Calculated properties

TiSi$_{2}$ thermal ALD with sequential Ti(C$_{6}$H$_{6}$)$_{2}$ and SiH$_{2}$I$_{2}$ pulses on Si-terminated C54-type TiSi$_{2}$(111), doses: 10 Pa for 2 s then 100 Pa for 10 s, with 5 s purges / a mean-field microkinetic model on rev-vdW-DF2 (worse than guessing on published processes) (remark: this model missed its lab check; the model has no sink for the precursor's carbon, so any that stays limits growth; saturation is unsure, as dense layers rebuild the surface; no growth of TiSi2, with solid SiC favoured; that may be false, as this functional puts deposition too far uphill; not yet steady) / net areal density of Si atoms added per cycle at 200 °C 0.015 atoms/nm² / net areal density of Ti atoms added per cycle at 200 °C 0.0073 atoms/nm²